Computed values

Ir2Mo3O12 (R-3c) | r2SCAN | volume: 17 Å³/atom